Computed values

HSE06 + one-dimensional multiphonon theory gives the complex formed by Ge incorporated on the Si sublattice and Mg incorporated on the Si sublattice in 4H-SiC (on the hexagonal site of Si and the quasi-cubic site of Si, net spin 2 μB at charge 0 and 1 μB at charge -1) (remark: the pair isn't bound at some charges; the carrier changes its orbital on the way; from an extrapolated curve; such values missed their lab check badly, and real capture can be far faster) a direct non-radiative multiphonon capture cross-section for holes at 300 K, defect initially in charge state -1 of 2e-14 cm², a direct non-radiative multiphonon capture cross-section for holes at 150 K, defect initially in charge state -1 of 3.5e-14 cm², a direct non-radiative multiphonon capture cross-section for holes at 450 K, defect initially in charge state -1 of 1.6e-14 cm², a hole capture coefficient C$_p$ at 300 K by direct multiphonon capture, initial charge state -1 of 1.8e-07 cm³/s and an activation energy of the hole capture cross section near 300 K for charge state -1 of -0.02 eV.

HSE06 + one-dimensional multiphonon theory gives the complex formed by Li incorporated on the Ga sublattice and Mg incorporated on the Ga sublattice in wurtzite GaN (net spin 1 μB at charge -2 and 0 μB at charge -3) (remark: the pair isn't bound at some charges; from an extrapolated curve; other routes probably dominate; such values missed their lab check badly, and real capture can be far faster) a direct non-radiative multiphonon capture cross-section for holes at 300 K, defect initially in charge state -3 of 1.1e-19 cm², a direct non-radiative multiphonon capture cross-section for holes at 150 K, defect initially in charge state -3 of 6.6e-20 cm², a direct non-radiative multiphonon capture cross-section for holes at 450 K, defect initially in charge state -3 of 3.7e-19 cm², a hole capture coefficient C$_p$ at 300 K by direct multiphonon capture, initial charge state -3 of 1.1e-12 cm³/s and an activation energy of the hole capture cross section near 300 K for charge state -3 of 0.05 eV.

HISS + one-dimensional multiphonon theory with HSE06 coupling predicts that the complex formed by Lu incorporated on the Hf sublattice and Lu incorporated on the Hf sublattice in baddeleyite-type HfO$_2$ (net spin 1 μB at charge +1 and 0 μB at charge 0) (remark: the host also self-traps holes; from an extrapolated curve; near or past the s-wave limit, so it only shows fast capture; such values missed their lab check badly, and real capture can be far faster) has a direct non-radiative multiphonon capture cross-section for holes at 300 K, defect initially in charge state 0 of 2.9e-14 cm².

HISS + one-dimensional multiphonon theory with HSE06 coupling gives a Zn vacancy in InGaZnO$_4$ [P2/m, #10] (with its cations ordered, net spin 0 μB at charge 0 and 1 μB at charge -1, in a metastable form at charge 0) (remark: one charge is never the lowest (negative U); may be a broken-symmetry spin state; the carrier's state changes on the way, so the curve is extrapolated; the carrier changes its orbital on the way; from an extrapolated curve; other routes probably dominate; such values missed their lab check badly, and real capture can be far faster) a direct NMP electron capture cross section, 300 K, charge state 0 of 5e-24 cm².

r²SCAN + one-dimensional multiphonon theory with HSE06 coupling gives Re incorporated on the Ti sublattice in rutile (TiO$_2$) (net spin 1 μB at charge +2 and 2 μB at charge +1, in a metastable form at charge +1) (remark: depends on the cell's size; from an extrapolated curve; other routes probably dominate; depends on where the coupling is taken; such values missed their lab check badly, and real capture can be far faster) a direct NMP electron capture cross section, 300 K, charge state +2 of 2e-18 cm².